r²SCAN0 run on orthorhombic B5N3PAs (space group Imm2), +1.5% shear strain between [001] and [100] finished: calculated energy gap = 2.1 eV
r²SCAN+D3(BJ)-ATM run on orthorhombic MgVO3 (space group Cmcm) finished: calculated energy gap = 1.8 eV
LDA run on Ba3S2Se (space group P-3m1) finished: calculated energy gap = 1.8 eV
PBE0 run on orthorhombic Sn2PbSiO8 (space group Imm2) finished: calculated energy gap = 2.9 eV
SCAN run on cubic MgVFe4 (space group F-43m), on the lattice of MgTiFe4 (remark: doubtful) finished: calculated energy gap = 0.0 eV
HSE06 run on tetragonal Hf2Ti2O (space group P4/mmm), -1% uniaxial strain along [110] finished: calculated energy gap = 0.0 eV
HSE06 run on orthorhombic HfSi2GeO8 (space group Cmm2), at 4.5 GPa finished: calculated energy gap = 4.8 eV
mTASK run on tetragonal Cs2K2Mg4Bi3Sb (space group I4mm) finished: calculated energy gap = 2.7 eV
HSE06 run on Cu3Au-type NbIr3, +2.25% biaxial strain in the (001) plane, other dimensions held finished: calculated energy gap = 0.0 eV
HSE06 run on rhombohedral ordered InAs0.8Sb0.2 (space group R3m), -1.5% uniaxial strain along [11-20] finished: calculated energy gap = 0.0 eV
HSE06 run on trigonal BaZnOS (space group P3m1) finished: calculated energy gap = 3.5 eV; vs measured: BaZnOS (orthorhombic): band gap 3.9 eV
SCAN run on rhombohedral AuGeP (space group R3m) finished: calculated energy gap = 0.9 eV